Simulation summary

a-InGaZnO (In:Ga:Zn = 1:3:6), O atom (bonded to 3 Ga; 2.65 Å from the defect) at interstitial H (charge -1; as H on metal; nearest metals Ga at 1.6 Å, Zn at 2.1 Å, In at 2.7 Å, Zn at 3.2 Å and Ga at 3.3 Å) by r2SCAN meta-GGA (remark: not checked against measurements; a learned potential made the glass; usually not the lowest form at this charge; includes a lasting rearrangement of the glass; without the cell's charged background, about 0.2 eV higher per unit of positive charge; with the core hole its sign may differ) → O 1s BE shift (initial state only) vs. mean O BE of the defect-free film 0.55 eV, defect-induced initial-state shift in the O 1s binding energy of the same atom -0.21 eV
amorphous InGaZnO<sub>4</sub> quenched at 270 K/ps, O atom (bonded to 2 In and 1 Ga; to 2 In, 1 Ga and 1 Zn without the defect; 3.62 Å from the defect) at interstitial H (charge -1; as a hydroxyl; nearest metals Zn at 2.5 Å, Ga at 2.8 Å, In at 2.9 Å, Zn at 3.0 Å and Ga at 3.1 Å) by r2SCAN meta-GGA (remark: not checked against measurements; a learned potential made the glass; metals trap two of the electrons, and in HSE06 such forms are almost never as stable as charge +1; includes a lasting rearrangement of the glass; without the cell's charged background, about 0.2 eV higher per unit of positive charge; with the core hole its sign may differ) → O 1s BE shift (initial state only) vs. mean O BE of the defect-free film -0.52 eV, defect-induced initial-state shift in the O 1s binding energy of the same atom -0.26 eV
a-InGaZnO (In:Ga:Zn = 1:3:2), O atom (bonded to 1 In, 1 Ga and 1 Zn; 4.00 Å from the defect) at interstitial H (charge -1; as a hydroxyl; nearest metals Zn at 2.6 Å, Ga at 2.6 Å, Ga at 2.7 Å, In at 3.3 Å and In at 3.3 Å) by r2SCAN meta-GGA (remark: not checked against measurements; a learned potential made the glass; metals trap two of the electrons, and in HSE06 such forms are almost never as stable as charge +1; without the cell's charged background, about 0.2 eV higher per unit of positive charge; with the core hole its sign may differ) → O 1s BE shift (initial state only) vs. mean O BE of the defect-free film -0.04 eV, defect-induced initial-state shift in the O 1s binding energy of the same atom -0.06 eV
amorphous In-Ga-Zn oxide (In:Ga:Zn = 4:1:1), O atom (bonded to 1 In and 2 Zn; 3.85 Å from the defect) at an O vacancy (charge +2; the missing O was bonded to 2 In and 2 Zn; nearest metals In at 2.0 Å, Zn at 2.4 Å, In at 2.7 Å, Zn at 2.8 Å and In at 3.4 Å) by r2SCAN meta-GGA (remark: not checked against measurements; a learned potential made the glass; includes a lasting rearrangement of the glass; without the cell's charged background, about 0.2 eV higher per unit of positive charge; with the core hole its sign may differ) → O 1s BE shift (initial state only) vs. mean O BE of the defect-free film 0.09 eV, defect-induced initial-state shift in the O 1s binding energy of the same atom 0.09 eV
amorphous In-Ga-Zn oxide (In:Ga:Zn = 2:1:1), O atom (bonded to 3 In; 3.43 Å from the defect) at an O vacancy holding one H (charge +1; as H on metal; the missing O was bonded to 2 In, 1 Ga and 1 Zn; nearest metals In at 2.1 Å, Zn at 2.2 Å, In at 2.2 Å, Ga at 2.5 Å and Zn at 3.0 Å) by r2SCAN meta-GGA (remark: not checked against measurements; a learned potential made the glass; without the cell's charged background, about 0.2 eV higher per unit of positive charge; with the core hole its sign may differ) → O 1s BE shift (initial state only) vs. mean O BE of the defect-free film -0.43 eV, defect-induced initial-state shift in the O 1s binding energy of the same atom 0.01 eV
a-InGaZnO (In:Ga:Zn = 2:1:3), O atom (bonded to 1 In, 1 Ga and 2 Zn; to 1 In, 1 Ga and 1 Zn without the defect; 2.15 Å from the defect) at an O vacancy (charge +2; the missing O was bonded to 1 In, 1 Ga and 2 Zn; nearest metals Zn at 1.8 Å, In at 2.1 Å, Zn at 2.5 Å, Ga at 2.7 Å and Zn at 3.1 Å) by r2SCAN meta-GGA (remark: not checked against measurements; a learned potential made the glass; includes a lasting rearrangement of the glass; without the cell's charged background, about 0.2 eV higher per unit of positive charge; with the core hole its sign may differ) → O 1s BE shift (initial state only) vs. mean O BE of the defect-free film 0.10 eV, defect-induced initial-state shift in the O 1s binding energy of the same atom 0.78 eV
amorphous In-Ga oxide (In:Ga = 3:1), O atom (bonded to 4 In; 3.04 Å from the defect) at an O vacancy holding two H (charge +2; as one H on metal and a hydroxyl; the missing O was bonded to 3 In; nearest metals In at 1.8 Å, In at 2.2 Å, In at 2.3 Å, In at 3.7 Å and In at 3.7 Å) by r2SCAN meta-GGA (remark: not checked against measurements; a learned potential made the glass; without the cell's charged background, about 0.2 eV higher per unit of positive charge; with the core hole its sign may differ) → O 1s BE shift (initial state only) vs. mean O BE of the defect-free film 0.44 eV, defect-induced initial-state shift in the O 1s binding energy of the same atom 0.30 eV
a-InGaZnO (In:Ga:Zn = 4:2:3), O atom (bonded to 1 In and 2 Ga; 3.81 Å from the defect) at an O vacancy holding one H (charge -1; as H on metal; the missing O was bonded to 3 In; nearest metals In at 1.7 Å, In at 2.1 Å, In at 2.3 Å, Ga at 3.0 Å and Zn at 3.1 Å) by r2SCAN meta-GGA (remark: not checked against measurements; a learned potential made the glass; it may ionize in a larger cell; metals trap two of the electrons, and in HSE06 such forms are almost never as stable as charge +1; without the cell's charged background, about 0.2 eV higher per unit of positive charge; with the core hole its sign may differ) → O 1s BE shift (initial state only) vs. mean O BE of the defect-free film 0.48 eV, defect-induced initial-state shift in the O 1s binding energy of the same atom 0.07 eV
a-InGaZnO (In:Ga:Zn = 2:2:1), O atom (bonded to 1 In and 2 Ga; 3.39 Å from the defect) at interstitial H (charge -1; as a hydroxyl; nearest metals Zn at 2.5 Å, Ga at 2.5 Å, In at 2.8 Å, Zn at 2.8 Å and In at 3.0 Å) by r2SCAN meta-GGA (remark: not checked against measurements; a learned potential made the glass; metals trap two of the electrons, and in HSE06 such forms are almost never as stable as charge +1; without the cell's charged background, about 0.2 eV higher per unit of positive charge; with the core hole its sign may differ) → O 1s BE shift (initial state only) vs. mean O BE of the defect-free film 0.17 eV, defect-induced initial-state shift in the O 1s binding energy of the same atom -0.05 eV
a-InGaZnO (In:Ga:Zn = 3:1:2), O atom (bonded to 2 Ga and 2 Zn; 3.05 Å from the defect) at an O vacancy holding one H (charge -1; as H on metal; the missing O was bonded to 2 In and 1 Ga; nearest metals In at 2.0 Å, In at 2.3 Å, Ga at 2.4 Å, Ga at 3.0 Å and Zn at 3.5 Å) by r2SCAN meta-GGA (remark: not checked against measurements; a learned potential made the glass; metals trap two of the electrons, and in HSE06 such forms are almost never as stable as charge +1; without the cell's charged background, about 0.2 eV higher per unit of positive charge; with the core hole its sign may differ) → O 1s BE shift (initial state only) vs. mean O BE of the defect-free film 0.31 eV, defect-induced initial-state shift in the O 1s binding energy of the same atom -0.10 eV
a-InGaZnO (In:Ga:Zn = 1:1:2), O atom (bonded to 2 Ga and 1 Zn; to 1 In, 2 Ga and 1 Zn without the defect; 3.93 Å from the defect) at interstitial H (charge +1; as a hydroxyl; nearest metals Ga at 2.3 Å, Zn at 2.4 Å, Ga at 2.7 Å, Zn at 2.9 Å and Ga at 3.6 Å) by r2SCAN meta-GGA (remark: not checked against measurements; a learned potential made the glass; without the cell's charged background, about 0.2 eV higher per unit of positive charge; with the core hole its sign may differ) → O 1s BE shift (initial state only) vs. mean O BE of the defect-free film -0.06 eV, defect-induced initial-state shift in the O 1s binding energy of the same atom -0.20 eV
a-InGaZnO (In:Ga:Zn = 3:1:1), O atom (bonded to 3 In and 1 Ga; 3.29 Å from the defect) at an O vacancy holding one H (charge +1; as H on metal; the missing O was bonded to 2 In and 2 Zn; nearest metals Zn at 2.0 Å, In at 2.1 Å, In at 2.4 Å, Zn at 2.6 Å and Zn at 3.1 Å) by r2SCAN meta-GGA (remark: not checked against measurements; a learned potential made the glass; without the cell's charged background, about 0.2 eV higher per unit of positive charge; with the core hole its sign may differ) → O 1s BE shift (initial state only) vs. mean O BE of the defect-free film 0.29 eV, defect-induced initial-state shift in the O 1s binding energy of the same atom 0.14 eV